| formula | case | theory | calculated smallest direct gap [eV] | experiment |
|---|---|---|---|---|
| rutile MgF$_{2}$ | TiO2 (rutile) type input geometry | PBE0 | 9.855 | optical gap = 11.8 eV (single crystal, approximate one-photon absorption edge) |
| HfPtSe$_{2}$Te$_{2}$ | free-standing 2D crystal | HSE06@PBE | 1.130 | - |